Computed values

mBEEF predicts that Ge₆SiC in No. 156 has a formation energy of 0.33 eV per atom.
PBEsol predicts that GdSb₂ in No. 129 has a formation energy of -0.74 eV per atom.
WC predicts that PbZn₄S₃Te₂ in No. 139 (remark: doubtful: it includes the strain energy of another functional's geometry) has a formation energy of -0.36 eV per atom.
LDA gives Pd₃TeSe₅ in No. 146 (remark: doubtful: it includes the strain energy of another functional's geometry) a formation energy of -0.32 eV per atom.